DFT results

* Nb14SnSb (niobium tin antimonide) [Cmmm, #65]: r2SCAN ⟨V_Bader⟩(Nb) 17.8 Å^3, ⟨V_Bader⟩(Sn) 21.9 Å^3, ⟨V_Bader⟩(Sb) 23.3 Å^3
* Ca5GeSe6 [C2/m, #12]: r2SCAN+rVV10 B_0 55 GPa